{"compound": "4H-silicon carbide", "space_group": "P63mc", "system": "Ni at the Si position, 2b site, CN = 4 (C), d_avg = 1.89 Å", "method": "r²SCAN with HSE06 band edges", "remark": "less sure for a partly filled d or f shell; the host's gap may be too narrow; this method missed its lab check", "charge-state transition level (-1/-2) referenced to the VBM [eV]": 2.64, "charge-state transition level (-1/-2) under the CBM [eV]": 0.49}
{"compound": "reaction 2 CoCp2(g) + 9 AlH3(N(CH3)3)(g) → Co2Al9(s) + 9 N(CH3)3(g) + 10 C2H4(g) + 7/2 H2(g)", "method": "ωB97M(2) with measured sublimation enthalpies and rev-vdW-DF2's formation energy of the solid", "remark": "the same calculation in ωB97M-V missed its lab check", "298 K reaction enthalpy [eV]": -0.34}
{"compound": "amorphous SiOCN with 11% H (modelled as Si40O40N18C10H14)", "system": "reaction Si-C + HF → Si-F + H-C of one molecule with one Si-C bond, at one 1.84 Å bond picked as typical, with the attacked Si bonded to 1 O and 3 C, and the leaving C to 2 H and 2 Si at angles of 105°, 109° and 114° to the bond", "method": "transition-state theory on r²SCAN+rVV10", "remark": "not checked against measurements; the glass is a bond-switching model; no tunnelling or back reaction", "log10 of the pre-exponential factor in s⁻¹ at 900 °C, including the zero-point contribution": 13.8}
{"compound": "SiCl⁻ + OH channel of dissociative attachment to SiCl(OH) in the gas phase", "method": "r²SCAN-D4//ωB97X-D3(BJ)", "remark": "not checked against measurements", "thermochemical threshold Eth(0 K) [eV]": 3.78}
{"compound": "silicon (Si)", "system": "Pt–O complex (Pt_Si–O_i), charge +1, spin 1/2, about Cs symmetry, nucleus: Pt with 4 Si at 2.33 to 2.37 Å, part of the defect and with the most spin", "method": "PBEsol on HSE06 geometries", "remark": "probably depends on the cell's size", "spin-up minus spin-down electron count in the atom's Voronoi cell [electrons]": 0.118}
{"compound": "gas-phase reaction HfCpCl3 + cyclo[NHSiH2NHSiH2] → Hf(cyclo[NSiH2NHSiH2])Cl3 + CpH", "system": "second reactant: a molecular model of a silazane ring of two Si; surface modeled: silicon nitride", "method": "r²SCAN-D4//ωB97X-D3(BJ)", "remark": "not checked against measurements; a structure keeps a stray imaginary mode", "activation enthalpy ΔH‡ at 298 K for the singlet pathway from isolated reactants [kJ mol⁻¹]": 91.4}
{"compound": "wurtzite GaN", "space_group": "P63mc", "system": "Rh on Ga's site, net spin 1 μB at charge +1 and 2 μB at charge 0", "method": "DFT (r2SCAN)", "remark": "such energies were too low in their lab check", "Eem for electron capture at q = +1 (vertical, if radiative) [eV]": 0.74, "E_abs for electron photoemission to the conduction band from q = 0 (vertical) [eV]": 1.79, "vertical emission energy for radiative hole capture at charge state 0 [eV]": 0.57, "Franck-Condon photoionization energy for hole release from charge +1 [eV]": 1.62}
{"compound": "the gas-phase dissociative ionization e⁻ + GeCl(NH2)2 → GeCl(NH2)⁺ + NH2 + 2 e⁻", "method": "PBE0-D3(BJ)//ωB97X-D3(BJ)", "remark": "not checked against measurements", "thermochemical threshold Eth(0 K) [eV]": 10.88}
{"compound": "the reaction TaBr5* + AlCl3* → AlBrCl3* + TaBr4* on Al-terminated Al3Ta(110)", "method": "r²SCAN+rVV10//rev-vdW-DF2", "remark": "this method puts whole depositions too far uphill", "ΔrE for separately adsorbed species [eV]": -0.75}
{"compound": "a-InGaZnO (In:Ga:Zn = 3:2:1)", "system": "metal atom (of those within 4 Å) whose 1s level changes most at an O vacancy (charge +2)", "method": "LAK ΔSCF on r²SCAN geometries", "remark": "not checked against measurements; a learned potential made the glass; without the cell's charged background, about 0.2 eV higher per unit of positive charge", "average In 3d binding energy shift for 4 sites occupied by In, with respect to the In average in the defect-free film [eV]": 0.41, "In 3d XPS binding-energy shift from the element's average in the defect-free film (lowest of 4 sites occupied by In) [eV]": 0.21, "In 3d core-level shift (CLS) from the mean In 3d BE of the defect-free film, maximum across the 4 sites that are In [eV]": 0.66}
{"compound": "LiAg2Al", "space_group": "Fm-3m", "method": "RPBE + Boltzmann transport", "remark": "the same calculation in r2SCAN missed its lab check", "intrinsic (phonon-limited) resistivity ρ at 295 K [μΩ cm]": 5.32, "intrinsic (phonon-limited) resistivity ρ at 373 K [μΩ cm]": 6.87, "intrinsic (phonon-limited) resistivity ρ at 673 K [μΩ cm]": 12.7}
{"compound": "In-Zn-O in the amorphous phase (In:Zn at. ratio 1:5)", "system": "Zn atom (bonded to 4 O at 1.93 to 2.05 Å) (the 3rd highest in coupling of 3 such), defect-free, melt-quenched sample 2", "method": "r²SCAN with semicore states", "remark": "such values missed their lab check; a learned potential made the glass", "nuclear quadrupole coupling constant C_Q of ⁶⁷Zn [MHz]": -17.6}
{"compound": "wurtzite AlN doped with Si (12.5% of cation sites), charge-compensated by cation vacancies (4.17% of cation sites)", "system": "no applied stress, one SQS realization with cell contents Al40Si6N48", "method": "DFT (LDA)", "open-circuit longitudinal sound velocity along the c axis [km/s]": 10.69}
{"compound": "NH2/NH-terminated amorphous Si3N4 (4.3 NH2/nm², 4.3 NH/nm²)", "system": "reaction N-H* + SiH3Cl → N-SiH3* + HCl, 1.16 nm² periodic slab, gas held at 10 Pa", "method": "transition-state theory on r²SCAN+rVV10", "remark": "this method missed its lab check on sticking probabilities; its edge-sharing tetrahedra may be unusually reactive; one patch of a glass that a learned potential made; the adsorbed by-product has given its proton to another atom; the slab has a lower form", "log10 of the net rate per site in s⁻¹ at 150 °C, ignoring competing reactions": 1.0, "log10 of the net rate per site in s⁻¹ at 250 °C, ignoring competing reactions": 0.9, "log10 of the net rate per site in s⁻¹ at 350 °C, ignoring competing reactions": 0.8, "log10 of the net rate per site in s⁻¹ at 450 °C, ignoring competing reactions": 0.7}
{"compound": "Σ5 (210)[001] symmetric tilt CSL boundary in L1₂ Al3Sc with Sc substituted by Mn", "system": "areal solute density 1/1.12 nm⁻²", "method": "DFT (PBEsol)", "remark": "not checked against measurements", "Rice-Wang change in work of separation per solute atom, solute at its most stable site on either fracture surface (negative if embrittling) [eV]": -0.19}
{"compound": "CH3CHCH2_ads on rhodium (211)", "method": "detailed balance with unit sticking on optB88-vdW//rev-vdW-DF2", "remark": "the same calculation in rev-vdW-DF2 missed its lab check on binding energies", "log10 of the thermal desorption rate constant k_des in s⁻¹ at 200 °C": 0.1, "log10 of the thermal desorption rate constant k_des in s⁻¹ at 300 °C": 3.0, "log10 of the thermal desorption rate constant k_des in s⁻¹ at 400 °C": 5.0}
{"compound": "HfAl", "space_group": "Cmcm", "system": "0.2 at% Al above stoichiometry", "method": "PBEsol + transition-state theory with r²SCAN vibrations", "remark": "the same calculation in r2SCAN missed its lab check on diffusion in compounds; a lower path may exist", "Ea of the net-transport (non-tracer) diffusivity of Al along a at 300 °C [eV]": 2.70, "log₁₀ of the a-axis Al diffusivity for net mass transport (not the tracer diffusivity) in cm²/s at 100 °C": -38.6, "log₁₀ of the a-axis Al diffusivity for net mass transport (not the tracer diffusivity) in cm²/s at 300 °C": -25.8, "log₁₀ of the a-axis Al diffusivity for net mass transport (not the tracer diffusivity) in cm²/s at 400 °C": -22.3}
{"compound": "amorphous InGaZnO4 (cooled at 270 K/ps)", "system": "O atom (bonded to 1 In, 1 Ga and 2 Zn; 3.98 Å from the defect) at interstitial H (charge -1; as H on metal; nearest metals Zn at 1.6 Å, In at 2.1 Å, Ga at 2.3 Å, Ga at 2.9 Å and Ga at 3.0 Å)", "method": "DFT (r2SCAN)", "remark": "not checked against measurements; a learned potential made the glass; usually not the lowest form at this charge; without the cell's charged background, about 0.2 eV higher per unit of positive charge; with the core hole its sign may differ", "initial-state oxygen 1s core-electron binding energy minus its mean value in the film without defects [eV]": 0.34, "initial-state O 1s core-level binding energy shift relative to the same atom in the defect-free structure [eV]": -0.15}
{"compound": "In–Pb pair (neutral atoms, isolated)", "system": "for the lowest state found, signed by the polarity of the lead end", "method": "scalar-relativistic r²SCAN", "dipole moment function μ(R) at R = 0.9 Å [D]": -6.34, "dipole moment function μ(R) at R = 1 Å [D]": -1.26, "dipole moment function μ(R) at R = 1.1 Å [D]": -0.05, "dipole moment function μ(R) at R = 1.2 Å [D]": -0.16, "dipole moment function μ(R) at R = 1.3 Å [D]": 0.18, "dipole moment function μ(R) at R = 1.4 Å [D]": 0.13}
{"compound": "gaseous RuCpCl", "system": "name: chloro(cyclopentadienyl)ruthenium", "method": "binary-encounter-Bethe (BEB) theory on Hartree-Fock orbitals with an ωB97M-V threshold", "remark": "not checked against measurements; Hartree-Fock's electronic state may differ from DFT's", "maximum total ionisation cross section by electron impact [Å²]": 18.8, "electron kinetic energy at the ionisation cross-section peak (E_peak) [eV]": 76}
{"compound": "the reaction cyclo[CH2CH2CH2CH2CH2]* → cyclo[CH2CH2CH2CH2CH]* + H* on Ru(10-11)", "method": "RPBE//rev-vdW-DF2", "remark": "not checked against measurements", "ΔrE for separately adsorbed species [eV]": 0.08}
{"compound": "amorphous WO3 with 4.1 OH/nm² (model of the native oxide on W)", "system": "reaction Hf(NEtMe)4 → Hf(NEtMe)3* + NEtMe* (Hf(NEtMe)4 = tetrakis(ethylmethylamido)hafnium), 1.46 nm² periodic slab, gas held at 10 Pa", "method": "transition-state theory on rev-vdW-DF2//r²SCAN+rVV10", "remark": "this method missed its lab check on sticking probabilities; crowded by its periodic images; from a constrained structure, not a true saddle; one patch of a glass that a learned potential made; the product can fall back, so it assumes a further step that takes 1 s; with estimated vibrations", "log10 of the net rate per site in s⁻¹ at 150 °C, ignoring competing reactions": 3.9, "log10 of the net rate per site in s⁻¹ at 250 °C, ignoring competing reactions": 0.1, "log10 of the net rate per site in s⁻¹ at 350 °C, ignoring competing reactions": -2.8, "log10 of the net rate per site in s⁻¹ at 450 °C, ignoring competing reactions": -4.9}
{"compound": "gaseous AsH2(OEt)", "system": "name: ethoxyarsine", "method": "ωB97M-V//ωB97X-D3(BJ)", "As 4p weight in the hole orbital created by vertical ionization [%]": 61, "As 4s weight in the hole orbital created by vertical ionization [%]": 15, "H 1s weight in the hole orbital created by vertical ionization [%]": 14, "C 2p weight in the hole orbital created by vertical ionization [%]": 5, "root-mean-square orbital radius r_rms of the electron removed by vertical ionization [Å]": 1.7}
{"compound": "bare cubic TaN(100), distorted", "system": "surface Ta atom (bonded to 5 N, and to N of the adsorbate; 0.5 Å below the adsorbate-free surface's top heavy atom) beside reacted SiMe3(NHSiMe3) (split into C3H10NSi (on Ta) and C3H9Si (on Ta)), coverage 0.65 per nm²", "method": "r²SCAN ΔSCF on r²SCAN+rVV10 geometries", "remark": "its lab check passed, but had no case like this; the thin slab distorts; the surface is metastable, as it has a lower form; the slab is probably too thin, so it may be 0.4 eV off; other products may be lower", "Ta 4f7/2 binding energy shift relative to the substrate peak [eV]": 0.09, "initial-state term of ΔEB(Ta 4f7/2) relative to the substrate line [eV]": -0.01, "Ta 4f7/2 core-level shift from the substrate line (final-state part only) [eV]": 0.10}
{"compound": "originally adsorbate-free (101) facet of anatase TiO2 after an uptake of 7.8 HCl per nm²", "system": "1.16 nm^2 surface supercell", "method": "r²SCAN+rVV10", "remark": "from a provisional projection", "mean H-O ICOHP for added H bonded to 1 O [eV]": -9.17, "mean H-O bond order (ICOBI) for added H bonded to 1 O": 0.74}
{"compound": "amorphous SiBCN (hydrogen content 8 at.%, cell composition Si28B24N54C8H10)", "system": "reaction Si-N + NH3 → Si-NH2 + H-N of one molecule with one Si-N bond, one typical 1.67 Å Si–N bond, bonded neighbours: 3 N and 1 C for the target Si, 3 Si for the outgoing N, whose back-bonds lie at 124° and 140° to the bond", "method": "rev-vdW-DF2 on r²SCAN+rVV10 geometries", "remark": "barely checked against measurements; the glass is a bond-switching model; other bonds change too; this glass's gap and easiest reactions may be those of defects; probably about 0.2 eV too low, to judge by coupled cluster on molecules; the attacked bond doesn't fully break", "transition-state energy relative to the gas-phase molecule and pristine glass [eV]": 4.09, "barrier height from the molecule's lowest-energy configuration adjacent to the bond [eV]": 1.35}
{"compound": "α-cristobalite SiO2(101) with 4.9 single silanols per nm²", "system": "O atom (in a molecule with no bond to the surface; bonded to C; accepting 2 H bonds from O) of intact adsorbed MeCHO, coverage 0.61 per nm²", "method": "r²SCAN on r²SCAN+rVV10 geometries", "remark": "at best metastable, as a reacted form is lower", "ground-state Bader charge of O [e]": -1.19}
{"compound": "CH3CH2CH2CH3 adsorbed on Al-terminated γ-TiAl(110)", "method": "detailed balance with unit sticking on optB88-vdW//rev-vdW-DF2", "remark": "the same calculation in rev-vdW-DF2 missed its lab check on binding energies", "log10 of the thermal desorption rate constant k_des in s⁻¹ at 200 °C": 11.4, "log10 of the thermal desorption rate constant k_des in s⁻¹ at 300 °C": 12.0, "log10 of the thermal desorption rate constant k_des in s⁻¹ at 400 °C": 12.4}
{"compound": "gaseous Rh(Me-amd)", "system": "name: (N,N'-dimethylacetamidinato)rhodium", "method": "binary-encounter-Bethe (BEB) theory on Hartree-Fock orbitals with an ωB97M-V threshold", "remark": "not checked against measurements; Hartree-Fock's electronic state may differ from DFT's; a ground state's spin is unsure", "electron collisional ionisation rate coefficient in a Maxwellian plasma with kT_e = 2 eV [m³/s]": 1.2e-15, "electron collisional ionisation rate coefficient in a Maxwellian plasma with kT_e = 3 eV [m³/s]": 6.9e-15, "electron collisional ionisation rate coefficient in a Maxwellian plasma with kT_e = 5 eV [m³/s]": 3.5e-14, "electron collisional ionisation rate coefficient in a Maxwellian plasma with kT_e = 10 eV [m³/s]": 1.6e-13}
{"compound": "the gas-phase reaction GeMe3(OtBu) → GeMe3(OH) + Me2C=CH2", "method": "PBE0-D3(BJ)", "remark": "not checked against measurements", "enthalpy of activation at 298 K (one step) [kJ mol⁻¹]": 237.2, "ΔS^‡ for one step at 298 K, 1 bar [J/(mol K)]": 16}
{"compound": "one Sn atom on suspended single-layer 1H-WS2 with one O substituting for S on the upper side", "method": "r²SCAN+rVV10", "remark": "not checked against measurements; assumes that the spin changes freely", "ΔE‡ for downward passage through the sheet, relative to the landing site on the upper face [eV]": 6.90, "through-layer migration barrier for an atom landing on the lower face, relative to its landing site [eV]": 6.82}
{"compound": "a-InGaZnO (In:Ga:Zn = 10:1:1)", "system": "O atom (bonded to 3 In at 2.05 to 2.07 Å), defect-free, melt-quenched sample 3", "method": "r²SCAN with semicore states", "remark": "such values missed their lab check; a learned potential made the glass", "¹⁷O quadrupolar coupling constant C_Q [MHz]": 5.66}